DFT results

Compound; Space group; System; Theory; Remark; Result
the reaction cyclo[CH2CH2CH2CHCH]* → cyclo[CH2CH2CHCHCH]* + H* on Si-terminated C49-TiSi2(021) (axes a < c < b); -; -; rev-vdW-DF2; this method missed its lab check; "reaction barrier measured from the adsorbed reactant 1.26 eV; transition-state energy relative to the gas-phase reactant 0.01 eV"
gas-phase dissociative ionization e⁻ + MoCl4(PMe3)2 → MoCl3(PMe3)2⁺ + Cl + 2 e⁻; -; -; B2GP-PLYP-D3(BJ)//ωB97X-D3(BJ); not checked against measurements; thermodynamic energy threshold E_thr at 0 K 9.16 eV
the gas-phase reaction InMe2(OiPr) + H2O → InMe2(OH) + iPrOH; -; -; PBE0-D3(BJ); "not checked against measurements; the saddle lies below the separated products; the reactants first form a complex; the barrier from the reactants' complex may be much higher"; "enthalpy of activation, ΔH‡, at T = 298 K for a single step, with separated reactants as the zero of enthalpy -60.9 kJ/mol; entropy of activation at 298 K and 1 bar (elementary step, from separated reactants) -163 J/(mol K)"
AlHF* dissociation to AlH* + F* at the (111) surface of rhodium; -; -; harmonic transition-state theory on r2SCAN+rVV10//rev-vdW-DF2; "the same calculation in rev-vdW-DF2 missed its lab check on barriers; a bond is so stretched that an adsorbate may be little more than its pieces; the slab's lower magnetic state isn't used"; "log10 of the forward rate coefficient in s⁻¹ at 200 °C -13.0; log10 of the forward rate coefficient in s⁻¹ at 300 °C -8.5; log10 of the forward rate coefficient in s⁻¹ at 400 °C -5.4"
Cl-terminated Si(001)-(2×1) except at the reaction site; -; "reaction C2H4(g) → C2H4* (addition to dangling bonds; one C atom bonds to each site) at the two atoms of one dimer (bare Ge and bare Ge), 2.36 nm² simulation cell"; transition-state theory on rev-vdW-DF2//r2SCAN+rVV10; r2SCAN+rVV10 missed its lab check on barriers; "decadic logarithm of the rate per available site in 1/s, from the gas phase over the barrier, at 1 Torr and 600 °C 4.5; decadic logarithm of the rate per available site in 1/s, from the gas phase over the barrier, at 1 Torr and 800 °C 4.0; decadic logarithm of the rate per available site in 1/s, from the gas phase over the barrier, at 1 Torr and 1000 °C 3.7; log10 of the rate coefficient in s⁻¹ for crossing the barrier out of the adsorbed state at 400 °C 10.4; log10 of the rate coefficient in s⁻¹ for crossing the barrier out of the adsorbed state at 600 °C 10.8; log10 of the rate coefficient in s⁻¹ for crossing the barrier out of the adsorbed state at 800 °C 11.1"
gaseous VO2Br⁺; -; doublet, cation of: bromodioxovanadium; ωB97X-D3(BJ); -; zero-point energy EZP 0.198 eV
Co(0001) with 1/4 ML of substitutional Ni in the topmost layer; -; -; RPBE; the added element's arrangement is assumed; "d-band center of surface-layer Co relative to the Fermi level -1.40 eV; d-band center of surface-layer Ni relative to the Fermi level -1.58 eV"
gaseous InEt3; -; name: triethylindium; ωB97X-D3(BJ); -; zero-point energy EZP 5.271 eV
HfO2(-111) (monoclinic, clean surface); -; "surface Hf atom (bonded to 6 O, and to O of the adsorbate; 1.2 Å below the adsorbate-free surface's top heavy atom) beside reacted H2O (split into OH (on Hf) and H (on O)), surface coverage 0.76 nm⁻²"; HSE06 ΔSCF on r2SCAN+rVV10 geometries; "its lab check passed, but had no case like this; other products may be lower; less sure for a transition metal in a compound"; Hf 4f7/2 relative binding energy (substrate line set to zero) -0.17 eV
hexafluorobutadiene adsorbed on amorphous InGaZnO4 with 6.9 OH per nm²; -; associative (non-dissociative) adsorption at 0.86 nm⁻²; r2SCAN+rVV10; "electrons probably enter the slab's conduction band, so it's sensitive to the cell and method; a lower structure may have been missed; one small patch, and a learned potential made the glass; the surface is metastable, as it has a lower form; a bond of the surface opens"; "shortest bond from adsorbate C to surface O 1.32 Å; O-H(surf)···F hydrogen bond length (shortest, H···F) 2.10 Å; largest C-C bond length change upon adsorption 0.185 Å; largest C-F bond length change, adsorbed minus free molecule 0.087 Å"
MoOCl2* dissociation to MoOCl* + Cl* at the (111) surface of molybdenum; -; -; harmonic transition-state theory on rev-vdW-DF2; this method missed its lab check on barriers; "log10 of the forward rate coefficient in s⁻¹ at 200 °C 9.8; log10 of the forward rate coefficient in s⁻¹ at 300 °C 10.3; log10 of the forward rate coefficient in s⁻¹ at 400 °C 10.7; log10 of the backward rate constant in site⁻¹ s⁻¹ at 300 °C and unit coverages 8.5"
amorphous Si3N4, surface groups: 4.3 NH2/nm² + 4.3 NH/nm²; -; reaction N-H* + Ru(dmbd)(CO)3 → N-Ru(CO)3(dmbd·H)* (Ru(dmbd)(CO)3 = tricarbonyl(2,3-dimethylbutadiene)ruthenium), 1.16 nm² supercell, gas pressure 10 Pa; transition-state theory on ωB97M-V//r2SCAN+rVV10; "r2SCAN+rVV10 missed its lab check on sticking probabilities; a lower path may exist; its edge-sharing tetrahedra may be unusually reactive; one patch of a glass that a learned potential made; the slab has a lower form; with estimated vibrations"; log10 of the rate constant from the adsorbed state in s⁻¹ at 250 °C -5.4
freestanding (-111)-oriented monoclinic ZrO2 (P21/c) thin film with a thickness of 3 cation layers; -; adsorbate-free; one-shot HSE06 on r2SCAN+rVV10 orbitals and geometries; not checked against measurements; "specific surface energy (mean of both faces) 1.05 J/m²; ΔE vs. bulk monoclinic (P21/c) 483.0 meV per cation"
dissociative electron attachment to gas-phase WO2Br2 yielding WOBr2⁻ + O; -; -; B2GP-PLYP-D3(BJ)//ωB97X-D3(BJ); not checked against measurements; thermodynamic energy threshold E_thr at 0 K 5.30 eV
ordinary oxygen site in the vicinity of the interface of amorphous Al2O3 on amorphous In3GaZn2O8; -; 0.4 Å into the amorphous Al2O3 from interface 2, total charge +1, reaction: O-H → H on another O, sought towards the channel's middle; r²SCAN; "one path at one site in one model; only H's modes are counted; not checked against measurements"; "zero-point energy correction to the forward activation energy, with hydrogen -0.157 eV; zero-point energy contribution to the forward reaction barrier for deuterium -0.111 eV; ΔE_ZPE,rev (H) -0.154 eV; ΔZPE of the reverse barrier with deuterium -0.109 eV; ZPE(final state) − ZPE(initial state), H isotope -0.002 eV; zero-point energy contribution to ΔE of reaction, with deuterium -0.001 eV"
4H-carborundum; -; P–F defect pair (P_C–F_C), ground-state configuration in each charge state; DD-r2SCAN; not checked against measurements; "donor level (1+/0) above Ev 2.78 eV; d(ET − EV)/dp, +1/0 level 2 meV/GPa; rate of change with pressure of EC − ET for the (+1/0) level 1 meV/GPa"
NiAl; Pm-3m; interstitial Ni; RPBE; the same calculation in r2SCAN missed its lab check on diffusion in compounds; "E_mig 0.20 eV; Q (formation plus migration), stoichiometric crystal at 300 °C 3.79 eV"
amorphous SiO2 with a methylated surface, used as a model of SiOCH, having 2.8 Si-CH3 and 1.4 OH per square nanometer; -; bis(diethylamino)silane adsorbed, 1.45 nm² periodic slab model; transition-state theory on HSE06-D3(BJ)//r2SCAN+rVV10; "not checked against measurements; one patch of a glass that a learned potential made; the slab may have a lower form"; "Arrhenius parameter Ea of molecular desorption at 250 °C 0.99 eV; log10 of the molecular desorption rate constant in s⁻¹ at 150 °C 7.7; log10 of the molecular desorption rate constant in s⁻¹ at 250 °C 9.9; log10 of the molecular desorption rate constant in s⁻¹ at 350 °C 11.5; log10 of the molecular desorption rate constant in s⁻¹ at 450 °C 12.5"
Mn substituting for Al at the metastable form of the coincidence interface of RuAl(110) with O-terminated α-quartz SiO2(0001); -; solute coverage 1 atom per 1.26 nm², 10:6 coincidence cell, 0° rotation, SiO2 strained 1.1% and -1%; RPBE; "the same calculation in r2SCAN missed its lab check; an idealized interface, with no sites tried inside the SiO2; the partner has distorted; the clean interface may be only metastable; the host has moments that may be an artifact; the interface was relaxed in a higher electronic state; the conductor would break within itself first; the fracture surfaces are metastable; the bare oxygen-rich face may have a lower form"; change in ideal work of separation per segregant atom, Rice-Wang thermodynamic model, segregant on the RuAl fracture surface (negative if embrittling) -0.21 eV
Mo(PF3)6* → Mo(PF3)5* + PF3* on the Si-terminated (10-11) surface of hexagonal MoSi2; -; -; optB88-vdW//rev-vdW-DF2; this method puts whole depositions too far uphill; reaction energy at infinite separation of the adsorbed species -0.58 eV
the aqueous cleavage of the Si-H bond of Si(GeH3)3-H (a cluster model of SiGe) by water; -; 3 further explicit waters, in pure water, associative path; PBE0-D3(BJ)/SMD//B3LYP-D4; "this method missed its lab check; in ωB97M-V/SMD it lies below a neighboring minimum, so is no barrier from that side"; ΔG‡(TS1) relative to separated reactants (Si–O formation + 2 H transfers, 25 °C) 109.0 kJ/mol
NF3 on bare tetragonal rutile TiO2(110); -; associative (non-dissociative) adsorption at 0.87 nm⁻²; r2SCAN+rVV10; -; "shortest bond from adsorbate N to surface Ti 2.55 Å; largest F-N bond length change, adsorbed minus free molecule -0.018 Å"
CH3O adsorbed on (0001)-oriented Ru precovered with ethylbenzene at 1.3 × 10¹⁴ molecules/cm²; -; 1.59 nm² cell, PhEt: ethylbenzene; RPBE//rev-vdW-DF2; the same calculation in rev-vdW-DF2 missed its lab check on clean surfaces; E_form (ref. CH4(g), H2O(g), H2(g)) 1.35 eV
a-WO3 surface (4.1 OH nm⁻²) representing the native oxide of tungsten; -; reaction O-H* + Hf(MeCp)2Me(OMe) → O-Hf(MeCp)2Me* + MeOH (Hf(MeCp)2Me(OMe) = methoxo(methyl)bis(methylcyclopentadienyl)hafnium), 1.46 nm² supercell, gas pressure 10 Pa; transition-state theory on HSE06-D3(BJ)//r2SCAN+rVV10; "r2SCAN+rVV10 missed its lab check on sticking probabilities; an upper limit; no saddle was found; one patch of a glass that a learned potential made"; "log10(r_net / s⁻¹) per site at 150 °C, competing reactions neglected 4.1; log10(r_net / s⁻¹) per site at 250 °C, competing reactions neglected 4.1; log10(r_net / s⁻¹) per site at 350 °C, competing reactions neglected 4.0; log10(r_net / s⁻¹) per site at 450 °C, competing reactions neglected 4.0"
SiN on tetragonal WSi2(112) with Si termination; -; -; rev-vdW-DF2; the surface itself rearranges; "net Bader charge of the adsorbate -1.42 e; Δφ on adsorption at 1.24 nm² per adsorbate 0.04 eV; wavenumber of the stiffest harmonic adsorbate mode 650 cm-1"
free pair of neutral cobalt and ruthenium atoms; -; lowest state found, referenced to the free atoms; scalar-relativistic LDA; not checked against measurements; "potential energy of interaction with the atoms 0.7 Å apart 535.4 eV; potential energy of interaction with the atoms 0.8 Å apart 299.5 eV; potential energy of interaction with the atoms 0.9 Å apart 173.0 eV; potential energy of interaction with the atoms 1 Å apart 100.8 eV; potential energy of interaction with the atoms 1.1 Å apart 57.79 eV; potential energy of interaction with the atoms 1.2 Å apart 31.90 eV"
gaseous AlH(iBu); -; name: hydrido(isobutyl)aluminium; CCSD(T)//ωB97X-D3(BJ); not checked against measurements; "vertical ionization energy 7.10 eV; vertical first electron affinity 0.69 eV; adiabatic electron affinity 1.11 eV; anion VDE 1.36 eV"
polar orthorhombic (Pca21) Hf0.5Zr0.5O2 with N on 3.12% of the anion sites and compensating vacancies on 1.56% of the O sites; -; (001) film at 0% biaxial strain, one quasi-random Hf16Zr16O61N2 cell, single domain, axis 1 the long one and 3 along the polarization as counted from fluorite; r2SCAN+rVV10; not checked against measurements; "C11 394 GPa; C22 399 GPa; C33 402 GPa; C23 135 GPa; C13 120 GPa; C12 155 GPa"
BN; F-43m; Zn on B's site, in its lowest form at each charge; r²SCAN; not checked against measurements; "lowest eigenvalue of the elastic dipole tensor in charge state 0 (positive for lattice expansion) 17.9 eV; intermediate principal elastic dipole component, charge 0 (sign convention: positive = expansive) 25.8 eV; highest principal component of the elastic dipole tensor, P_max (charge state 0, positive for expansion of the host) 25.8 eV"
glassy Al2SiO5; -; reaction Si-O + H2O → Si-OH + H-O of one molecule with one Si-O bond, at one 1.61 Å bond picked for a low product, with the attacked Si bonded to 4 O, and the leaving O to 1 Si and 1 Al at an angle of 113° to the bond, at the transition state; r2SCAN+rVV10; "a learned potential made the glass; other bonds change too; the highest of 2 saddles; a higher saddle may lie on the way"; "net Bader charge of the silicon atom under attack 3.22 e; Bader charge of the leaving oxygen -1.54 e; net Bader charge on the reacting molecule's O -1.37 e; Bader charge q(H) of the transferred atom 0.64 e"
SiO2 on Si0.5Ge0.5(001) pseudomorphic to Si; -; "O atom (bonded to 2 Si at 1.62 to 1.65 Å with an angle of 134°; 3.0 Å from the defect's centre; 1.4 Å into the amorphous SiO2 from the interface) at a Si dangling bond (backed by two Si and one Ge, a centre of the Pb family) with B in place of the Si (charge 0; 1.2 Å into the Si0.5Ge0.5 from the interface) in a stack"; HSE06; "one small model of the interface; the alloy is an ordered stand-in"; ground-state intrinsic atomic orbital (IAO) charge on the oxygen atom -0.91 e
elementary step TaI3* → TaI2* + I* on the N-terminated (10-11) surface of ε-phase TaN; -; -; harmonic transition-state theory on optB88-vdW//rev-vdW-DF2; the same calculation in rev-vdW-DF2 missed its lab check on barriers; "log10 of the forward rate coefficient in s⁻¹ at 200 °C 12.1; log10 of the forward rate coefficient in s⁻¹ at 300 °C 12.1; log10 of the forward rate coefficient in s⁻¹ at 400 °C 12.1; log10 of the backward rate constant in site⁻¹ s⁻¹ at 300 °C and unit coverages 10.6"